Calculated properties

Calculations on hexagonal GeSb2Te4 (space group R-3m) with rev-vdW-DF2 yield a formation energy of -0.12 eV per atom. When it is measured, the formation enthalpy is -79.14 kJ/mol (layered tetradymite-like, 298 K, silver-saturated, extrapolated from 455-505 K, EMF of galvanic cells).